First-principles data

At the r²SCAN level, BaNiZnH6 [P-6m2] shows a formation energy of -0.26 eV/atom.
At the DD-r²SCANH level, Pb2MgS3 [P-3m1] shows a calculated smallest direct gap of 1.669 eV.
According to HISS, Ba2Ga3Si [P6/mmm] (-1% biaxial strain in the (11-20) plane) has a calculated band gap of 0.00 eV.
According to GGA-PBEsol, Th4N4BrCl3 [I4mm] has a hole mass (harmonic mean over directions) of 1.089 m_e, a shear modulus (Hill average) of 44.84 GPa, a Young's modulus (Hill average) of 114.7 GPa, a highest zone-centre vibration of the computed cell of 659.1 cm⁻¹, an energy of mixing from ThNCl and ThNBr in the P4/nmm structure of 5.695 meV/atom and a Poisson's ratio (Hill average) of 0.280.
According to PET-OMat-S (machine-learned potential), Pb2SiGe2 [Cm] has a lowest optical phonon at the zone centre (negative if imaginary) of 11.81 cm⁻¹.
At the HSE level, HfTaGa [P4/nmm] shows a calculated band gap of 0.00 eV.
At the GGA-PBEsol level, Al2AsSbO8 [Cmmm] shows a static dielectric constant of 11.6.
According to PBEsol+D3, antiperovskite Sr3SnO (under uniaxial strain of +1.6% in the [001] direction, other dimensions fixed) has an energy relative to the unstrained cell of 2.158 meV/atom and a uniaxial stress, positive in tension of 1.620 GPa.